Computed values

GGA-PBEsol gives tetragonal Na2K2HCl3 (I4/mmm) a ΔH_f of -1.4 eV atom⁻¹.

MACE-MPA-0+D3(BJ) (machine-learned potential) gives monoclinic ordered Al0.5Ga1.5O3 (Pm) a ΔH_f of -2.3 eV atom⁻¹.

GGA-PBE predicts that monoclinic Cs2AgCuO2 (C2/m) has a ΔH_f of -0.9 eV atom⁻¹.

GGA-PBEsol gives tetragonal Fe4Ni (I4/mmm) (remark: doubtful: it includes the strain energy of another functional's geometry) a ΔH_f of 0.0 eV atom⁻¹.

GGA-PBE gives monoclinic KLaAl8 (C2/m) a ΔH_f of -0.2 eV atom⁻¹.

LDA gives WSeS (C2/m) (remark: doubtful: it includes the strain energy of another functional's geometry) a ΔH_f of -0.8 eV atom⁻¹.

PBE+D3(BJ) gives monoclinic HfZrSe3Te (P21/m) a ΔH_f of -1.2 eV atom⁻¹.

vdW-DF-cx predicts that orthorhombic HfSn3Si2Ge2O16 (Pmm2) (remark: doubtful: it includes the strain energy of another functional's geometry) has a ΔH_f of -2.2 eV atom⁻¹.